[MoO2(C2HO4)2(C2H2O4)] in water, distorted octahedral, singlet, ligand bound by 4 carboxyl O, protonated at carboxyl O ×4; ligand, in any protonation state: oxalate by B3LYP-D4/C-PCM with no outer waters -> oxygen–hydrogen bond length for the most positive hydrogen 0.981 Å, vibrational ZPE 348.3 kJ mol⁻¹, Mo coordination number 6
ferroelectric orthorhombic HfO2, C_O, O site in a shell of 4 Hf, mean radius 2.18 Å, charge states +4 and +3 with net moments of 0 μB and 1 μB respectively, the +3 state being metastable by DFT-HSE06 (remark: it has rearranged away from the named sites) -> configuration coordinate displacement ΔQ for the +4/+3 transition 5.83 amu^½ Å, maximum atomic displacement between charge states +4 and +3 0.31 Å
elementary step AlI3* → AlI2* + I* on the Al/Cu-terminated η2-CuAl(001) surface, with cell axes ordered b < c < a by harmonic transition-state theory on rev-vdW-DF2 (remark: this method missed its lab check on barriers) -> base-10 logarithm of the forward reaction rate constant in s⁻¹ at 200 °C 11.2, base-10 logarithm of the forward reaction rate constant in s⁻¹ at 300 °C 11.5, base-10 logarithm of the forward reaction rate constant in s⁻¹ at 400 °C 11.7, log10 of the backward rate constant in site⁻¹ s⁻¹ at 300 °C and unit coverages 10.5, log10 of the reactive sticking coefficient at 300 °C 0.0
β-SiC, (P_Si–V_C) defect complex, 3C polytype, charge +2, spin 1/2, about C3v symmetry, nucleus: C with 4 Si at 1.84 to 1.91 Å, 4.87 Å from the atom with the most spin, mean of 3 alike by r2SCAN on HSE06 geometries (remark: in a test radical the isotropic part was over 25% off the all-electron value) -> isotropic ¹³C hyperfine coupling constant 12.5 MHz, anisotropic ¹³C HFC A_aniso (A∥ = A_iso + 2A_aniso) 3.50 MHz